| Crystal | System | Theory | Remark | Result |
|---|---|---|---|---|
| gaseous ZnCl2(C2H4) | name: dichloro(ethylene)zinc | r2SCAN-D4//ωB97X-D3(BJ) | not checked against measurements; DFT may falsely share the charge between the ion's pieces | adiabatic ionisation potential (AIP) for forming the cation as weakly bound fragments 9.64 eV |
| gaseous GaEt | name: ethylgallium | PBE0-D3(BJ)//ωB97X-D3(BJ) | not checked against measurements | adiabatic ionization energy 7.26 eV |
| gaseous SiF2Br | name: bromodifluorosilyl radical | PBE0-D3(BJ)//ωB97X-D3(BJ) | - | adiabatic ionization energy 8.50 eV |
| gaseous RhF2(OH) | name: difluoro(hydroxo)rhodium | B2GP-PLYP-D3(BJ)//ωB97X-D3(BJ) | not checked against measurements; a ground state's spin is unsure | adiabatic ionization energy 10.44 eV |
| gaseous GaCl(NH2)2 | name: diamidochlorogallium | r2SCAN-D4//ωB97X-D3(BJ) | not checked against measurements | adiabatic ionization energy 9.04 eV; EA_adiab 0.55 eV; vertical electron detachment energy of the anion 1.83 eV |
| gaseous Ga(tBu)3 | name: tris(tert-butyl)gallium | ωB97M-V//ωB97X-D3(BJ) | not checked against measurements | adiabatic ionization energy 7.25 eV; EA_adiab 0.27 eV; vertical electron detachment energy of the anion 0.91 eV |
| gaseous OBr2 | name: oxygen dibromide | PBE0-D3(BJ)//ωB97X-D3(BJ) | - | adiabatic ionization energy 9.92 eV |
| gaseous WCl4(SMe) | name: tetrachloro(methanethiolato)tungsten | ωB97M-V//ωB97X-D3(BJ) | not checked against measurements | adiabatic ionization energy 8.43 eV |
| gaseous VCl | name: vanadium monochloride | B2GP-PLYP-D3(BJ)//ωB97X-D3(BJ) | not checked against measurements | adiabatic ionization energy 7.36 eV; E(neutral) − E(anion) with both at the neutral equilibrium geometry 1.08 eV; EA_adiab 1.14 eV; vertical electron detachment energy of the anion 1.19 eV |
| gaseous IrBr3 | name: iridium tribromide | ωB97M-V//ωB97X-D3(BJ) | not checked against measurements; a ground state's spin is unsure | adiabatic ionization energy 9.28 eV; EA_adiab 3.56 eV; vertical electron detachment energy of the anion 3.69 eV |
| gaseous GeH(thf) | name: hydrido(tetrahydrofuran)germanium | ωB97M-V//ωB97X-D3(BJ) | not checked against measurements | adiabatic ionization energy 5.75 eV |
| gaseous Se(iPr)2 | name: diisopropylselenium | r2SCAN-D4//ωB97X-D3(BJ) | not checked against measurements | adiabatic ionization energy 7.73 eV |
| gaseous B(NHMe)3 | name: tris(methylamino)borane | ωB97M-V//ωB97X-D3(BJ) | not checked against measurements | adiabatic ionization energy 8.04 eV |
| gaseous SeCl(NEtMe) | name: chloro(ethylmethylamido)selenium | r2SCAN-D4//ωB97X-D3(BJ) | not checked against measurements; the ion is at best metastable | adiabatic ionization energy 7.84 eV |
| gaseous Si2 | name: disilicon | B2GP-PLYP-D3(BJ)//ωB97X-D3(BJ) | - | adiabatic ionization energy 7.78 eV; EA_adiab 2.01 eV |
| gaseous ScCl(NEtMe) | name: chloro(ethylmethylamido)scandium | ωB97M-V//ωB97X-D3(BJ) | not checked against measurements | adiabatic ionization energy 5.76 eV |
| gaseous Ga(NH2) | name: amidogallium | PBE0-D3(BJ)//ωB97X-D3(BJ) | not checked against measurements | adiabatic ionization energy 8.45 eV |
| gaseous GeFCl | name: chlorofluorogermylene | CCSD(T)//ωB97X-D3(BJ) | not checked against measurements | adiabatic ionization energy 10.76 eV; E(neutral) − E(anion) with both at the neutral equilibrium geometry 0.90 eV; EA_adiab 1.10 eV; vertical electron detachment energy of the anion 1.34 eV |
| gaseous GeF3(thf) | name: trifluoro(tetrahydrofuran)germanium | ωB97M-V//ωB97X-D3(BJ) | not checked against measurements | adiabatic ionization energy 6.67 eV |
| gaseous Rh(CO)(NCMe) | name: (acetonitrile)(carbonyl)rhodium | ωB97M-V//ωB97X-D3(BJ) | not checked against measurements; a ground state's spin is unsure | adiabatic ionization energy 6.55 eV |
| gaseous MoH(CO)2 | name: dicarbonylhydridomolybdenum | B2GP-PLYP-D3(BJ)//ωB97X-D3(BJ) | not checked against measurements; a ground state's spin is unsure | adiabatic ionization energy 7.63 eV; EA_adiab 1.66 eV; vertical electron detachment energy of the anion 2.86 eV |
| gaseous IrI2 | name: iridium diiodide | B2GP-PLYP-D3(BJ)//ωB97X-D3(BJ) | not checked against measurements; a ground state's spin is unsure | adiabatic ionization energy 8.77 eV |
| gaseous Me2S2 | name: dimethyl disulfide | r2SCAN-D4//ωB97X-D3(BJ) | - | adiabatic ionization energy 7.78 eV |
| gaseous RuH2Cl | name: chlorodihydridoruthenium | B2GP-PLYP-D3(BJ)//ωB97X-D3(BJ) | not checked against measurements; a species has a lower, rearranged form; a ground state's spin is unsure | adiabatic ionisation energy to the rearranged cation 8.16 eV |